Calculated properties

crystal; case; theory; remark; result
silicon dangling bond (three carbon neighbors) with added fluorine near the interface between SiO2 and the (11-20) face of 4H-SiC; 0.8 Å into the 4H-SiC from interface 1; r²SCAN; "one site in one model; the site was built around H, so may be tight; a lower structure may be missing; not checked against measurements"; "E_bind of F (isolated-atom reference, positive = stable against loss of the atom), same charge +1 with and without the atom 5.51 eV; E_bind of F (isolated-atom reference, positive = stable against loss of the atom), same charge 0 with and without the atom 6.48 eV; E_bind relative to an isolated F atom (Fermi energy at the 4H-SiC VBM, positive for exothermic binding) 5.51 eV; F binding energy relative to the gas-phase atom (positive when bound, EF midway between the VBM and CBM of 4H-SiC) 6.48 eV; binding energy relative to an isolated F atom with the Fermi level at the conduction band minimum of 4H-SiC (positive = bound) 6.30 eV"
F-decorated O vacancy near the interface of amorphous HfO2 on amorphous InGa3Zn2O8; 1.4 Å into the a-InGa3Zn2O8 from interface 1; r²SCAN; "one site in one model; includes a wider rearrangement of the stack; a lower structure may be missing; not checked against measurements"; "energy released on binding a free F atom, with the Fermi level at the valence-band maximum of amorphous InGa3Zn2O8 2.25 eV; energy required to remove the F atom to a free atom, with the Fermi level at midgap of amorphous InGa3Zn2O8 3.11 eV; energy required to remove the F atom to a free atom, with the Fermi level at the CBM of amorphous InGa3Zn2O8 3.96 eV"